DFT results

According to r2SCAN, Cd₂Hg (I4/mmm) has a B0 of 49 GPa.